{"compound": "α-cristobalite SiO₂(101) with a single-silanol surface concentration of 4.9 × 10¹⁴ cm⁻²", "system": "reaction Si-O-H* + GaMe3 → Si-O-GaMe2* + CH4 (next cycle's ligand exchange; following O-H* + SiCl4 → O-SiCl3* + HCl and then O-SiCl3* + H2O → O-SiCl2(OH)* + HCl and then O-SiCl2(OH)* + H2O → O-SiCl(OH)2* + HCl and then O-SiCl(OH)2* + H2O → O-Si(OH)3* + HCl; the grafted Si is bonded to one O of the surface), 1.63 nm² cell", "method": "transition-state theory on RPBE//r²SCAN+rVV10", "remark": "r2SCAN+rVV10 missed its lab check on barriers", "log10 of the number of barrier crossings per second per free site from the gas at 1 Torr and 100 °C": -9.9, "log10 of the number of barrier crossings per second per free site from the gas at 1 Torr and 200 °C": -7.7, "log10 of the number of barrier crossings per second per free site from the gas at 1 Torr and 300 °C": -6.2, "log10 of the number of barrier crossings per second per free site from the gas at 1 Torr and 400 °C": -5.2}